{"compound": "tantalum nitride (TaN)", "space_group": "#189", "system": "Mo interstitial", "method": "optB86b-vdW on r2SCAN geometries", "remark": "not checked against measurements; may not be converged with the cell's size", "solution energy (against bulk Mo) [eV]": 9.19}